First-principles data

α-gallium mononitride, beryllium–zinc complex (BeGa–ZnGa), charge -1, spin 1/2, about C1 symmetry, nucleus: Ga with 4 N at 1.93 to 1.96 Å, 1.96 Å from the atom with the most spin by r²SCAN on HSE06 geometries (remark: the isotropic part lacks core polarization; in a test radical the isotropic part was over 25% off the all-electron value) => isotropic ⁶⁹Ga hyperfine coupling a -93.6 MHz, axial ⁶⁹Ga hyperfine coupling b (A∥ = a + 2b) 2.40 MHz
beta-gallium sesquioxide, lithium–lithium complex (Li_{Ga}–Li_{i}), charge 0, spin 1/2, on the Ga site with 4 O at a mean 1.84 Å, about C1 symmetry, nucleus: Ga with 4 O at 1.82 to 1.86 Å, 3.31 Å from the atom with the most spin by DFT-HSE06 (remark: a lower, rearranged state exists; the isotropic part lacks core polarization) => isotropic ⁶⁹Ga hyperfine coupling a -16.5 MHz, axial ⁶⁹Ga hyperfine coupling b (A∥ = a + 2b) 0.48 MHz
rock-salt magnesium monoxide, gallium–lithium complex (GaMg–LiMg), charge -1, spin 1/2, about C2v symmetry, nucleus: Ga with 4 O at 2.03 to 2.19 Å, part of the defect and with the most spin by PBEsol on HSE06 geometries (remark: this charge is never the stable one; the isotropic part lacks core polarization) => isotropic ⁶⁹Ga hyperfine coupling a 6219 MHz, axial ⁶⁹Ga hyperfine coupling b (A∥ = a + 2b) 9.62 MHz
zinc-blende GaP [F-43m], Si on Ga's site next to a vacancy of P, charge -1, spin 1/2, about C1 symmetry, nucleus: Ga with 4 P at 2.35 to 2.37 Å, 4.0 Å from the atom with the most spin by r²SCAN on HSE06 geometries (remark: a lower, rearranged state exists; the isotropic part lacks core polarization; in a test radical the isotropic part was over 25% off the all-electron value) => isotropic ⁶⁹Ga hyperfine coupling a 101 MHz, axial ⁶⁹Ga hyperfine coupling b (A∥ = a + 2b) 6.39 MHz
monoclinic zirconium(IV) oxide [P2_1/c], fluorine–gallium complex (FO–GaZr), charge -1, spin 1/2, on the O site with 3 Zr at a mean 2.09 Å, about C1 symmetry, nucleus: Ga with 3 O at 1.92 to 2.07 Å, part of the defect and with the most spin by DD-PBE0 on HSE06 geometries (remark: this charge is never the stable one; the isotropic part lacks core polarization) => isotropic ⁶⁹Ga hyperfine coupling a 7520 MHz, axial ⁶⁹Ga hyperfine coupling b (A∥ = a + 2b) 40.5 MHz
zinc-blende GaAs [F-43m], O on As's site next to S on As's site, charge +1, spin 1/2, about Cs symmetry, nucleus: Ga with 2 As at 2.48 Å and 1 S at 2.50 Å, with the most spin by r²SCAN on HSE06 geometries (remark: this charge is never the stable one; the isotropic part lacks core polarization; in a test radical the isotropic part was over 25% off the all-electron value) => isotropic ⁶⁹Ga hyperfine coupling a 2490 MHz, axial ⁶⁹Ga hyperfine coupling b (A∥ = a + 2b) 76.4 MHz
rutile GeO2 [P42/mnm], Al on Ge's site next to Ga on Ge's site, charge -1, spin 1/2, about Cs symmetry, nucleus: Ga with 6 O at 1.89 to 2.05 Å, part of the defect, 2.05 Å from the atom with the most spin by r²SCAN on HSE06 geometries (remark: the isotropic part lacks core polarization; in a test radical the isotropic part was over 25% off the all-electron value) => isotropic ⁶⁹Ga hyperfine coupling a -40.3 MHz, axial ⁶⁹Ga hyperfine coupling b (A∥ = a + 2b) -0.75 MHz
α-Al2O3 [R-3c], Ga on Al's site next to Mg on Al's site, charge +2, spin 3/2, about C1 symmetry, nucleus: Ga with 6 O at 1.87 to 2.08 Å, part of the defect, 4.92 Å from the atom with the most spin by DD-PBE0 on HSE06 geometries (remark: the isotropic part lacks core polarization) => isotropic ⁶⁹Ga hyperfine coupling a -2.51 MHz, axial ⁶⁹Ga hyperfine coupling b (A∥ = a + 2b) 0.29 MHz
tetragonal rutile tin(IV) oxide, gallium–tantalum complex (GaSn–TaSn), charge +1, spin 1/2, about Cs symmetry, nucleus: Ga with 5 O at 1.94 to 2.16 Å, part of the defect, 2.16 Å from the atom with the most spin by DFT-HSE06 (remark: the isotropic part lacks core polarization) => isotropic ⁶⁹Ga hyperfine coupling a -34.9 MHz, axial ⁶⁹Ga hyperfine coupling b (A∥ = a + 2b) 0.80 MHz